MACE-MPA-0 (machine-learned potential) gives Li6LaCeBi4 [C2/m] a mean atomic volume of 24.2 Å^3/atom.
PBEsol predicts that Zn3Sb2 [P-1] has a mean atomic volume of 24.3 Å^3/atom.
r2SCAN gives WIr2Al [P4/mmm] a mean atomic volume of 14.1 Å^3/atom.
SevenNet-l3i5 (machine-learned potential) gives GdNi4As2 [P42/mnm, no. 136] a mean atomic volume of 14.3 Å^3/atom.
PBEsol gives La2Ru2Al [Immm, no. 71] a mean atomic volume of 21.1 Å^3/atom.
SevenNet-0 (machine-learned potential) gives ScNbRuRh [F-43m, no. 216] a mean atomic volume of 16.5 Å^3/atom.
AM05 predicts that Cd2SnPbAs2Sb2 [C2, no. 5] has a mean atomic volume of 32.2 Å^3/atom.
SevenNet-l3i5 (machine-learned potential) predicts that Hf2Zr4PtAu3Ni2Al6 [Cm, no. 8] has a mean atomic volume of 17.8 Å^3/atom.
PBEsol predicts that ordered Mg0.5Hg0.5O [C2/c, no. 15] has a mean atomic volume of 13.0 Å^3/atom.
rev-vdW-DF2 gives AlGa3TeSeS2 [Cm, no. 8] a mean atomic volume of 24.8 Å^3/atom.
PBEsol predicts that Y3RhAlIn2Ge2 [Ama2] has a mean atomic volume of 20.6 Å^3/atom.
PBEsol predicts that Hf5TiN5 [C2/m] has a mean atomic volume of 12.0 Å^3/atom.